Simulation summary

DFT (r2SCAN) run on Y2InN [P63/mmc] finished: volume per atom = 21.2 Å^3/atom